First-principles data

| Compound | Symmetry | System | Functional | Remark | Defect formation enthalpy ΔH_f [eV] |
|---|---|---|---|---|---|
| Si5Ge7N16 | P1, triclinic | Va_N^{0} (site 14 of 16), 28-atom cell, from the pure elements | DFT (LDA) | doubtful: it includes the strain energy of another functional's geometry | 4.27 |
| Cu5Si | P-62m, hexagonal | Va_Si^{0}, 36-atom cell, Si-rich | hybrid DFT (HSE06) | doubtful: it includes the strain energy of another functional's geometry | 1.21 |
| Zr2Co6B | Fm-3m | neutral Zr vacancy, 36-atom cell, from the pure elements | PET-OMat-S (machine-learned potential) | - | 4.75 |
| In2GaN3 | Cc, monoclinic | O_i^{0}, 36-atom cell, from the pure elements | r2SCAN+rVV10 | - | 0.87 |
| Ca2AsI | R-3m, rhombohedral | Va_Ca^{0}, 28-atom cell, from the pure elements | DFT (r2SCAN) | - | 4.75 |
| Mg2YSnN | P4/mmm, tetragonal | Va_Sn^{0}, 30-atom cell, from the pure elements | PET-MAD-S 1.6 (machine-learned potential) | - | 3.05 |
| Na2PbMnBr6 | R3 | neutral Br vacancy (site 1 of 2), 30-atom cell, from the pure elements | DFT (PBEsol) | - | 3.19 |
| In6GaNAs6 | P1, triclinic | As_In^{0} (site 3 of 6), 42-atom cell, from the pure elements | MACE-MPA-0+D3(BJ) (machine-learned potential) | - | 1.34 |
| Sr2Rh4NiSb3 | P-4m2, tetragonal | Va_Sr^{0}, 30-atom cell, from the pure elements | PET-OMat-S (machine-learned potential) | - | 3.15 |
| HfZr6In | P-6m2, hexagonal | In_i^{0}, 24-atom cell, from the pure elements | PET-OMAD-S (machine-learned potential) | - | 2.43 |
| Rb2As3 | Fmmm, orthorhombic | O_i^{0}, 30-atom cell, Rb-rich | DFT (LDA) | doubtful: it includes the strain energy of another functional's geometry | -2.47 |
| Cd5Zn2STe6 | P1, triclinic | S_i^{0}, 28-atom cell, from the pure elements | DFT (PBEsol) | - | 0.81 |
| Hf3RhCo2Al3 | P31m | neutral Hf vacancy, 27-atom cell, from the pure elements | DFT (PBEsol) | - | 3.63 |
| Cs2Ni3S4 | Fmmm, orthorhombic | S_Ni^{0} (site 2 of 2), 36-atom cell, from the pure elements | DFT (PBEsol) | - | 1.93 |
| Mg3Y2Si3N8 | Pm, monoclinic | Y_i^{0}, 32-atom cell, from the pure elements | WC | doubtful: it includes the strain energy of another functional's geometry | 2.52 |
| Ta4AlS8 | I-4m2, tetragonal | Va_S^{0} (3-fold site), 26-atom cell, from the pure elements | DFT (PBEsol) | - | 3.88 |
| Ti4SiN2 | Cmcm, orthorhombic | N_i^{0}, 42-atom cell, from the pure elements | MACE-MPA-0 (machine-learned potential) | - | -1.15 |
| GaAl5P2As4 | P3m1, trigonal | Al_P^{0} (next to 4 Al), 48-atom cell, from the pure elements | DFT (LDA) | doubtful: it includes the strain energy of another functional's geometry | 3.67 |
| Y5Ga2Sn | Fmmm, orthorhombic | Sn_Ga^{0}, 32-atom cell, from the pure elements | SevenNet-0 (machine-learned potential) | - | -0.42 |
| CaLa5Au6 | C2/m, monoclinic | Ca_i^{0}, 24-atom cell, from the pure elements | DFT (r2SCAN) | - | 1.93 |
| Sc2Hf2N3 | P-1, triclinic | C_i^{0}, 28-atom cell, from the pure elements | hybrid DFT (HSE06) | doubtful: it includes the strain energy of another functional's geometry | -2.04 |
| SnGe2Si3N8 | Pm | neutral N vacancy (site 6 of 8), 28-atom cell, from the pure elements | MACE-MPA-0 (machine-learned potential) | - | 2.62 |
| TiTaCu | P4/nmm, tetragonal | C_i^{0}, 24-atom cell, from the pure elements | hybrid DFT (HSE06) | doubtful: it includes the strain energy of another functional's geometry | -1.42 |
| Ru2CoAl3 | P4/nmm | neutral Ru-on-Al antisite (8-fold site), 24-atom cell, from the pure elements | DFT (PBEsol) | - | 2.17 |